Mo2RuVO10 (P4); hybrid DFT (HSE06); DOS within ~0.4 eV of EF: 0.086 states/eV per atom; degree of spin polarisation around EF: 29.83 %; largest atomic spin magnetic moment: 0.746 μB
Cd6MgSe6Te (R3m), neutral Te self-interstitial (Te_i), 42-atom cell, from the pure elements; SCAN+rVV10 (remark: doubtful: it includes the strain energy of another functional's geometry); formation energy: 1.78 eV